{"compound": "InAlN (In fraction 0.25)/In0.3125Al0.4375Ga0.25N heterojunction, strained to ZnO (0001)", "method": "HSE06 + spin-orbit coupling", "Ec(In0.3125Al0.4375Ga0.25N) - Ec(In0.25Al0.75N) [eV]": -0.442, "theoretical Eg(In0.25Al0.75N) [eV]": 3.56, "theoretical Eg(In0.3125Al0.4375Ga0.25N) [eV]": 2.77}